Computed values

1. YMn4B (P6/mmm): r²SCAN energy of formation -0.15 eV/atom